Computed values

PET-OMat-S (machine-learned potential) predicts that Li2KBN2 [I4/mmm] has a modulus of rigidity (Hill average) of 23.71 GPa, an isotropic Young's modulus in the Voigt–Reuss–Hill (VRH) scheme of 62.48 GPa, an elastic stiffness c11 of 76.39 GPa, an elastic stiffness c12 of 61.40 GPa, an elastic stiffness c13 of 34.92 GPa and an elastic stiffness c33 of 99.10 GPa.
DFT-PBE gives IrMgP2 [R3m] (pressurized to 3 GPa) a change in cell volume of -3.183 %.
DFT (LDA) predicts that hafnium disulphide (HfS2) [P-3m1] (at the lattice parameters of HfSe2) has a modulus of rigidity (Hill average) of 17.40 GPa, an isotropic Young's modulus in the Voigt–Reuss–Hill (VRH) scheme of 37.99 GPa, an elastic stiffness c11 of 117.1 GPa, an elastic stiffness c12 of 12.52 GPa and an elastic stiffness c13 of -3.94 GPa.
DFT (LDA) gives ZrNbSr2O6 [P4/mmm] a calculated band gap Eg of 0.00 eV.
DFT (LDA) predicts that molybdenum diphosphide (MoP2) [Cmc21] has an electronic DOS in a window of about ±0.2 eV centered on the Fermi energy of 0.164 states/eV per atom.
DFT-PBEsol predicts that CoLiOSe [R3m] (pressurized to 4.5 GPa) has an average volume per atom of 11.5 Å³/atom.
GLLB-SC gives kesterite SnCu2MgS4 (+1.5% uniaxial strain parallel to [001]) a direction-averaged hole mass mh (harmonic mean) of 0.448 m₀.
PBE0 gives ZnCd2Hg3S3Te3 [Cm] (+0.5% biaxial strain in the (001) plane) a calculated lowest direct band-gap energy E_dir of 0.817 eV.